Computed values

HSE06-D3(BJ)//r²SCAN+rVV10 run on hydroxylated m-HfO₂ ((1̄11)) with surface densities of 2.3 terminal OH, 2.3 bridging OH and 2.3 H₂O per nm², reaction O-H* + Ti(OiPr)4 → O-Ti(OiPr)3* + iPrOH (first ligand exchange), in-plane supercell area 1.31 nm² (remark: not checked against measurements; includes a rearrangement after desorption) finished: desorption energy E_des (gaseous product) = -0.11 eV
rev-vdW-DF2//r²SCAN+rVV10 run on hydroxylated rutile-phase SnO₂(110) bearing 4.7 terminal and 4.7 bridging OH groups per nm², reaction O-H* + TiCl4 → O-TiCl3* + HCl (first ligand exchange), in-plane supercell area 1.29 nm² (remark: not checked against measurements; includes a rearrangement after desorption; sensitive to the slab's thickness) finished: desorption energy E_des (gaseous product) = 0.09 eV
HSE06-D3(BJ)//r²SCAN+rVV10 run on Ge(111):H with one H per top Ge, etch step (*Ge)SiBr3 + Br(g) → *Ge• + SiBr4(g) (Br• breaking the last Si-Ge back bond, from the Si side), 1.25 nm² slab cell (remark: not checked against measurements; its electronic state is in doubt) finished: desorption energy of the product molecule = 0.56 eV
HSE06-D3(BJ)//r²SCAN+rVV10 with a CCSD(T) cluster correction run on α-cristobalite SiO₂(101) slab terminated with Cl at an areal density of 4.9 nm⁻², etch step (*O)2SiCl2 + HCl(g) + H2O(g) → (*O)SiCl3 + *OH + H2O(g) (HCl breaking the Si-O back bond, with H2O as the proton's relay; once the site has reacted with 1 HCl), A_cell = 1.63 nm² (remark: not checked against measurements; a better way to the gas may need less) finished: desorption energy E_des of the volatile product = 0.49 eV
rev-vdW-DF2//r²SCAN+rVV10 run on amorphous Si₃N₄ with surface concentrations [F] = 4.3 nm⁻² and [NH] = 4.3 nm⁻², etch step (*N)2(*NH)SiF + HF(g) + HF(g) → (*N)(*NH)SiF2 + *NH + HF(g) (HF breaking the Si-N back bond (to *N), with a second HF as the proton's relay), Si site, starting coordination 1 F (1.59 Å) + 3 N (1.69, 1.80, 1.84 Å), rupture of the 1.80 Å bond, lateral cell area 1.16 nm² (remark: not checked against measurements; a better way to the gas may need less; a ligand bridges two atoms, which the equation doesn't show; its edge-sharing tetrahedra may be unusually reactive; one patch of a glass that a learned potential made; one site of one small amorphous model; the surface is metastable, as it has a lower form) finished: desorption energy E_des of the volatile product = 0.48 eV
r²SCAN+rVV10 run on Ru(101̄0) with its terrace covered by 1.1 F per nm², etch step *RuO2F + *F → RuO2F2(g) (the Ru is an adatom, and takes F from the terrace), 0.92 nm² slab cell (remark: not checked against measurements; r2SCAN+rVV10's magnetism here may be an artefact) finished: E_des of the product from its lowest-energy adsorbed state found = 6.96 eV
RPBE//r²SCAN+rVV10 run on otherwise clean, 2×1-reconstructed (001) face of silicon with rebonded steps of type SB, reaction CH3* + H* → CH4(g) (recombinative desorption) at the two atoms of the upper terrace's last dimer (Si-CH3 and Si-H), in-plane supercell area 4.73 nm² (remark: not checked against measurements; its electronic state is in doubt; other bonds change too; the steps were kept buckled, though a level form with spins is lower in some methods) finished: desorption energy E_des (gaseous product) = -0.24 eV
rev-vdW-DF2//r²SCAN+rVV10 run on ZrN (100) surface, no adsorbates, etch step *Zr + *NH2 + HF(g) → *Zr-F + NH3(g) (HF turning NH2 into NH3; once the site has reacted with 2 HF), 1.36 nm² slab cell (remark: not checked against measurements; a better way to the gas may need less) finished: desorption energy of the product molecule = 1.62 eV
rev-vdW-DF2//r²SCAN+rVV10 run on bare rutile TiO2(110), etch step *Ti + *OH + HF(g) → *Ti-F + H2O(g) (HF turning OH into H2O; once the site has reacted with 1 HF), 1.15 nm² cell (remark: not checked against measurements; a better way to the gas may need less; sensitive to the slab's thickness) finished: desorption energy of the product molecule = 1.49 eV
rev-vdW-DF2//r²SCAN+rVV10 run on GaN (0001) slab carrying 0.75 Cl per top Ga, ligand transfer Cl* + Hacac → acac* + HCl, which hands acac to a top Ga atom (originally bonded to 3 N and 2 Cl), 1.05 nm² slab cell (remark: not checked against measurements; includes a rearrangement after desorption; other bonds change too; the polar slab has an unscreened field) finished: desorption energy of the product molecule = -0.41 eV
ωB97M-V//r²SCAN+rVV10 run on AlOF (amorphous), ligand transfer F* + SiHCl(CH3)2 → H* + SiFCl(CH3)2, which hands H to a top Al atom (originally bonded to 4 F and 2 O), 1.39 nm² slab cell (remark: not checked against measurements; includes a rearrangement after desorption; one site of one small amorphous model; the starting site has a lower form) finished: desorption energy of the product molecule = -0.08 eV
ωB97M-V//r²SCAN+rVV10 run on InAs (110) surface, no adsorbates, etch step *AsH2 + *AsH → *As + AsH3(g) (AsH3 forming from AsH2 and a neighbouring AsH; once the site has reacted with 3 HBr), 1.57 nm² slab cell (remark: not checked against measurements; a better way to the gas may need less; includes a rearrangement after desorption) finished: desorption energy of the product molecule = -0.09 eV